First-principles data

Ca6CBi2 (P4/mmm) by DFT-r2SCAN -> density 4.29 g/cm³, energy above competing phases 56 meV/atom, cohesive energy 3.36 eV/atom
SnGe2O6 (C2/c, #15) by DFT-r2SCAN -> formation energy -1.76 eV/atom
Ba3CdCo2O6 (barium cadmium cobalt oxide) (C2, #5) by r2SCAN+U -> volume 17.7 Å³/atom
CuZnVO4 (R3), temperature: 300 by Boltzmann equation in r2SCAN+U -> mean lattice thermal conductivity in r2SCAN+U at 300 K 1.02 W/(m K), lattice thermal conductivity in its worst direction at 300 K by the Boltzmann equation in r2SCAN+U 0.90 W/(m K), ratio of the best direction's lattice thermal conductivity to the worst's at 300 K by the Boltzmann equation in r2SCAN+U 1.40, mean width of the phonons, as a share of their frequency, at 300 K by the Boltzmann equation in r2SCAN+U 5.66 %, share of the lattice thermal conductivity that is tunnelling between modes at 300 K by the Boltzmann equation in r2SCAN+U 40.05 %
mercury titanate (HgTiO3) (R-3, #148) by G0W0 with spin-orbit coupling -> calculated band gap 2.90 eV
Mo10Si5P (I422, #97) by DFT-r2SCAN -> shear modulus 120 GPa, Young's modulus 311 GPa
Cd4SeS3 (P-43m) by DFT-r2SCAN -> formation energy -0.79 eV/atom
ordered CaLaTa0.5Nb0.5VO6 (Pc, #7) by r2SCAN+U -> calculated band gap 1.14 eV
AuGaO2 (gold gallium oxide) (R-3m, #166) by r2SCAN+rVV10 -> shear modulus 60 GPa, Young's modulus 162 GPa
TiAlB4 (titanium aluminum boride) (P6/mmm, #191), spin-orbit: if heavy by DFT-r2SCAN -> phonon-limited resistivity at 300 K along the best direction in r2SCAN, with any correction for spin-orbit coupling 10.53 μΩ cm, ratio of the highest to the lowest resistivity by direction in r2SCAN, with any correction for spin-orbit coupling 1.13, phonon-limited resistivity at 77 K by Ziman's formula in r2SCAN, with any correction for spin-orbit coupling 0.37 μΩ cm, rise of the phonon-limited resistivity with temperature at 300 K in r2SCAN, with any correction for spin-orbit coupling 0.536 % per K, Drude lifetime of the electrons at 300 K in r2SCAN, with any correction for spin-orbit coupling 15.0 fs, plasma energy in r2SCAN, with any correction for spin-orbit coupling 5.35 eV
tristrontium tungstate (Sr3WO6) (Pnma, #62) by r2SCAN+U -> highest zone-centre line's slope with pressure 5.96 cm⁻¹ per GPa, highest zone-centre line's Grüneisen parameter 0.75, highest Raman-active line's slope with pressure 5.96 cm⁻¹ per GPa, least Grüneisen parameter of a zone-centre line above 50 cm⁻¹ -0.74, bulk modulus under hydrostatic pressure 101 GPa, highest vibration at Γ, without the longitudinal shift 804 cm⁻¹
niningerite (magnesium sulfide) by DFT-HSE06 -> calculated least direct gap 4.89 eV
PtTiO4 (Cmmm) by DFT-HSE06 -> calculated least direct gap 1.34 eV
CaNiCo2O6 (Pnma) by DFT-r2SCAN -> formation energy -1.64 eV/atom
Zn2MnO3 (zinc manganese oxide) (Cmc2_1, #36) by DFT-HSE06 -> largest atomic moment 4.06 μB, magnetisation 0.00 T, lead of parallel spins over the best other order -39 meV per magnetic atom
ordered In0.5Al0.5P (I-42d, #122) by r2SCAN+rVV10 -> change of the mean refractive index with pressure -7.08 10⁻³ per GPa, largest stress-optic coefficient 21.3 per TPa, largest acousto-optic figure of merit for longitudinal sound 10.57 10⁻¹⁵ s³/kg, largest Brillouin figure n⁷p²/ρv 33.0 10⁻⁹ m² s/kg